Within CAM-B3LYP, rhombohedral Pb5S3Se2 (space group R-3m) (uniaxially strained by -3% along [0001]) is found to have a calculated band gap of 2.92 eV. Within DFT-PBEsol, monoclinic LaLuS2F2 (space group C2/m) is found to have a transverse speed of sound in a polycrystal of 2.531 km/s and an elastic Debye temperature of 326.1 K. Within N12, Ta2Cu (space group I4/mmm) (on the lattice of Ta2Pt) is found to have a density of states within about 0.2 eV of the Fermi level of 0.803 states/eV per atom and a mean Fermi velocity of 4.446 10⁵ m/s. Pb2SnF8 (space group C2/m) was studied in hybrid DFT (HSE06), where its formation energy equals -2.53 eV/atom. tetragonal SrPd2Au4 (space group I4/mmm) was studied in r²SCAN+SOC, where its density of states within about 0.2 eV of the Fermi level equals 0.343 states/eV per atom. tetragonal TaV (space group P4/nmm) (4:4 superlattice) was studied in vdW-DF3-opt2, where its volume equals 15.6 Å³/atom. tetragonal MgYZn2Al (space group I-4m2) (constrained to the MgYZn2In lattice) was studied in DFT-PBEsol, where its lowest optical phonon at the zone centre (negative if imaginary) equals 95.32 cm⁻¹. RbAg2YCl6 (space group R-3) was studied in r²SCANh+SOC, where its volume equals 31.7 Å³/atom.